Computed values

At the r²SCAN+rVV10 level, alpha-SnSe (Pnma, #62) (+1.6% uniaxial strain along [100]) shows a theoretical smallest direct gap of 1.179 eV. In the lab, unstrained SnSe (Pnma) shows a smallest direct gap of 1.3 eV. According to DFT-PBEsol, BaSrSn2Se4 (P2/m, #10) has a volume of 29.7 Å³/atom. According to HSE06+BSE, Al2B3N5 (R3m) has a refractive index at 589 nm with excitons of 2.146. According to DFT-PBEsol, Y3AgGa2 (P4/mmm) has a volume of 22.3 Å³/atom. At the DFT-PBEsol level, Hf3Ge3N8 (R-3m, #166) (+1.5% biaxial strain in the (11-20) plane) shows a volume of 11.8 Å³/atom. According to MACE-MPA-0+D3(BJ) (machine-learned potential), Sr2In2Si2PN5 (P1, #1) (remark: without LO-TO splitting) has a top optical phonon of 774 cm-1. According to DFT-PBEsol, MgHg2Zn2S5 (R3m, #160) (remark: doubtful) has a mean electronic relative permittivity of 7.163, a mean lattice thermal conductivity at 300 K of 2.377 W/(m K), a lattice thermal conductivity across the c axis at 300 K of 3.184 W/(m K), a mean lattice thermal conductivity at 300 K with a single isotope of each element of 2.432 W/(m K) and a long-wavelength refractive index (mean over directions) of 2.676. At the DFT-r2SCAN level, SrHg2Sn2 (I4/mmm, #139) (remark: without LO-TO splitting) shows a top optical phonon of 139 cm-1. At the MACE-MPA-0 (machine-learned potential) level, ZnInGaSe4 (I-4, #82) shows a volume of 26.9 Å³/atom. According to PET-OMAD-S (machine-learned potential), GaAl3P3Sb (Pmm2, #25) has a bulk modulus of 72 GPa. According to DFT-PBEsol, Ta3As5 (Cmcm, #63) has a lowest optical phonon at the zone centre (negative if imaginary) of 36.49 cm⁻¹. At the AM05 level, MgNaN (Ama2) shows a volume of 17.3 Å³/atom.